Simulation summary

Task: estimate the HSE result for a Li(Mg) center in MgPtGa3 (space group I4mm) (doped with 20% lithium).
Answer: DOS near EF (about ±0.4 eV) 0.313 states/eV per atom

Q: What does GGA-PBEsol give for an Y(Ta) center in AlB2-type tantalum diboride (doped with 12.5% yttrium)?
A: The DOS near EF (about ±0.4 eV) is 0.297 states/eV per atom.

Q: What does GGA-PBEsol give for Si substituting for Ga (site 2 of 3) in Sr2AgGa4Ge3 (space group C222) (1 in 12)?
A: The DOS near EF (about ±0.4 eV) is 0.330 states/eV per atom.

Q: What does r²SCAN give for a neutral Mo-on-Ta antisite (next to 1 Mo, 3 Ta and 4 W) in Ta3W4Mo2 (space group P-3m1) (36-atom cell)?
A: The DOS near EF (about ±0.4 eV) is 0.446 states/eV per atom.

Task: estimate the r2SCAN+SOC result for Nb substituting for Hf in VHf2TaC4 (space group R-3m) (1 in 8).
Answer: DOS near EF (about ±0.4 eV) 0.332 states/eV per atom

Task: estimate the r²SCAN result for WPt2Ni2 (space group C2/m).
Answer: DOS near EF (about ±0.4 eV) 0.845 states/eV per atom

Q: What does GGA-PBEsol give for Zr2RuZn3 (space group R-3m)?
A: The DOS near EF (about ±0.4 eV) is 0.870 states/eV per atom.

Task: estimate the HSE result for IrNiCu5 (space group Cm).
Answer: DOS near EF (about ±0.4 eV) 0.375 states/eV per atom

Q: What does r²SCAN give for Pb substituting for In in Y3Rh2AgIn3 (space group P-62m) (11.1% Pb)?
A: The DOS near EF (about ±0.4 eV) is 0.570 states/eV per atom.

Task: estimate the OFR2 result for Cd substituting for Ga in Ba2Pt5Ga4 (space group Fmmm) (1 in 12).
Answer: DOS near EF (about ±0.4 eV) 0.383 states/eV per atom

Q: What does r²SCAN give for Sc2Co3Si (space group P63/mmc)?
A: The DOS near EF (about ±0.4 eV) is 0.880 states/eV per atom.

Q: What does LDA give for a Co(Ni) center in NbNi2Si2 (space group I4/mmm) (on 1 of 10 sublattice sites)?
A: The DOS near EF (about ±0.4 eV) is 0.606 states/eV per atom, the total spin magnetic moment of the cell is 0.002 μB and the highest spin moment of any atom is 0.001 μB.

Q: What does HSE give for a Mg(Si) center in ditantalum silicide (space group I4/mcm) (doped with 12.5% magnesium)?
A: The DOS near EF (about ±0.4 eV) is 0.448 states/eV per atom.

Task: estimate the GGA-PBEsol result for a Br(S) center in Lu2FeS4 (space group Fd-3m) (on 1 of 16 sublattice sites).
Answer: DOS near EF (about ±0.4 eV) 0.491 states/eV per atom, near-EF spin polarization -97.56 %, total spin magnetic moment of the cell 15.02 μB and highest spin moment of any atom 3.151 μB

Task: estimate the HSE12 result for YCo3Ga2 (space group P6/mmm).
Answer: DOS near EF (about ±0.4 eV) 0.282 states/eV per atom, near-EF spin polarization -3.33 % and highest spin moment of any atom 1.992 μB

Task: estimate the rev-vdW-DF2 result for Nb2W2S7Te (space group P3m1).
Answer: DOS near EF (about ±0.4 eV) 0.436 states/eV per atom

Q: What does HSE give for a V(Cu)⁰ center in AuCuNi3Sn2 (space group P1) (35-atom supercell)?
A: The DOS near EF (about ±0.4 eV) is 0.432 states/eV per atom.

Task: estimate the r²SCAN result for a V(Mn)⁰ center (next to 10 Mn and 2 Si) in Mn5Si (space group P-62m) (36-atom supercell).
Answer: DOS near EF (about ±0.4 eV) 1.022 states/eV per atom

Task: estimate the r²SCAN result for a neutral Sn-on-Mg antisite (next to 1 Ga, 10 Mg and 1 Sn) in Mg14GaSn (space group P-6m2) (32-atom cell).
Answer: DOS near EF (about ±0.4 eV) 0.385 states/eV per atom

Q: What does HSE give for Pt3CuAl8 (space group C2/m)?
A: The DOS near EF (about ±0.4 eV) is 0.315 states/eV per atom.

Task: estimate the HSE result for TiNbO4 (space group I41md).
Answer: DOS near EF (about ±0.4 eV) 0.474 states/eV per atom

Task: estimate the vdW-DF2 result for MgTi2Sn (space group P4/mmm).
Answer: DOS near EF (about ±0.4 eV) 1.046 states/eV per atom

Q: What does LDA give for NbTi3O8 (space group Pmm2)?
A: The DOS near EF (about ±0.4 eV) is 0.491 states/eV per atom.

Q: What does GGA-PBEsol give for Pu4O4I3Cl (space group I4mm) (remark: doubtful)?
A: The DOS near EF (about ±0.4 eV) is 1.777 states/eV per atom and the near-EF spin polarization is 100 %.